Computed values

At the binary-encounter-Bethe (BEB) theory on G0W0 levels//ωB97X-D3(BJ) level, gaseous SnOF2 (name: difluorooxotin) (remark: not checked against measurements) shows an electron energy at which the ionization cross section peaks of 96 eV. According to binary-encounter-Bethe (BEB) theory on G0W0 levels//ωB97X-D3(BJ), gaseous CH2I2 (name: diiodomethane) (remark: not checked against measurements) has an electron energy at which the ionization cross section peaks of 56 eV.